[AM05] ScCrO4 (Cmcm), Mo replacing Cr, substitution level 1/6: density of states within about 0.4 eV of the Fermi level = 0.346 states/eV per atom, spin polarisation near the Fermi level = 93.26 %, net spin moment of the cell = 6 μB, largest spin moment on one atom = 1.134 μB